{"compound": "rutile cell of 8 TiO2 formula units with 1 Ti replaced with Mg and 1 O atom removed", "system": "IrO2-clamped (101) epitaxial film, most stable arrangement identified, space group P1, ideal rutile axis convention, fixed-strain monodomain values at 0 K", "method": "PBEsol", "remark": "the same calculation in r2SCAN+rVV10 missed its lab check; for one orientation of the dopants; the cell is polar, so this may be a frozen ferroelectric's response; undoped rutile TiO2 comes out much too soft", "permittivity between fields of ±1 MV/cm (normal to the film)": 93.2, "polarization induced by 1 MV/cm (normal to the film, in the stiffer sense) [μC/cm²]": 7.88, "energy density stored at 1 MV/cm (normal to the film, in the stiffer sense) [J/cm³]": 3.78}
{"compound": "O-site N dopant in amorphous InGaZnO (In/Ga/Zn = 3/1/2)", "system": "in place of an O atom that had three In nearest neighbors at 2.03, 2.05 and 2.08 Å", "method": "HSE06 (relaxed in HSE06)", "remark": "a learned potential made the glass; not checked against measurements, and a related check on crystals missed; the RPA puts such levels lower in energy; one site in one model", "transition level below conduction band (+1/-1) [eV]": 0.93}